{"formula": "TiSi2", "sg": "Cmcm", "case": "dissolved W, rich limits set by the pure elements or spontaneous vacancies, ignoring other compounds", "xc": "RPBE on r²SCAN geometries", "remark": "not checked against measurements", "equilibrium activation energy of diffusion as an interstitial, from its most stable site (Ti-rich) [eV]": 5.09, "equilibrium activation energy of diffusion as an interstitial, from its most stable site (Si-rich) [eV]": 5.90}
{"formula": "NbN", "sg": "P-6m2", "case": "dissolved Ni, rich limits set by the pure elements or spontaneous vacancies, ignoring other compounds", "xc": "RPBE on r²SCAN geometries", "remark": "not checked against measurements", "equilibrium activation energy of diffusion as an interstitial, from its most stable site (Nb-rich) [eV]": 6.15, "equilibrium activation energy of diffusion as an interstitial, from its most stable site (N-rich) [eV]": 8.06}
{"formula": "Pd2Si (dipalladium silicide)", "sg": "P-62m", "case": "Sb impurity, rich limits set by the pure elements or spontaneous vacancies, ignoring other compounds", "xc": "optB86b-vdW on r²SCAN geometries", "remark": "not checked against measurements; a lower, disordered structure isn't counted; this route is in doubt", "equilibrium activation energy of diffusion as an interstitial, from its most stable site (Pd-rich) [eV]": 5.59, "equilibrium activation energy of diffusion as an interstitial, from its most stable site (Si-rich) [eV]": 3.57}
{"formula": "ZrB2", "sg": "P6/mmm", "case": "dissolved Ga, rich limits set by the pure elements or spontaneous vacancies, ignoring other compounds", "xc": "PBEsol on r²SCAN geometries", "remark": "not checked against measurements; may not be converged with the cell's size; this route is in doubt", "equilibrium activation energy of diffusion as an interstitial, from its most stable site (Zr-rich) [eV]": 11.09, "equilibrium activation energy of diffusion as an interstitial, from its most stable site (B-rich) [eV]": 10.40}
{"formula": "TaN", "sg": "P-62m", "case": "dissolved Fe, rich limits set by the pure elements or spontaneous vacancies, ignoring other compounds", "xc": "RPBE on r²SCAN geometries", "remark": "not checked against measurements; may not be converged with the cell's size; this route is in doubt", "equilibrium activation energy of diffusion as an interstitial, from its most stable site (Ta-rich) [eV]": 5.17, "equilibrium activation energy of diffusion as an interstitial, from its most stable site (N-rich) [eV]": 7.14}
{"formula": "V2N (divanadium nitride)", "sg": "P-31m", "case": "Li impurity, rich limits set by the pure elements or spontaneous vacancies, ignoring other compounds", "xc": "r2SCAN", "remark": "not checked against measurements", "equilibrium activation energy of diffusion as an interstitial, from its most stable site (V-rich) [eV]": 3.59, "equilibrium activation energy of diffusion as an interstitial, from its most stable site (N-rich) [eV]": 5.24}